First-principles data

When InGaZnO4 (R3m) with Nb on 11.1% of the In sites (1.4×10²¹ cm⁻³) (crystal with Ga and Zn in separate layers, periodic array of neutral dopants, at the undoped r2SCAN lattice, site symmetry m) is calculated with r²SCAN (remark: not checked against measurements; the cell's shape limits the site symmetry; another form is close in energy, and other methods may prefer it), the average first-shell distance around niobium is 2.083 Å, the shortest distance from Nb to an atom in its first coordination shell is 2.067 Å, the maximum nearest-neighbor (NN) distance d_max of Nb is 2.101 Å, the displacement of the Nb atom from its ideal lattice site is 0.04 Å and the mean bond distance between the atom to be replaced and its first neighbours in the perfect host crystal is 2.188 Å.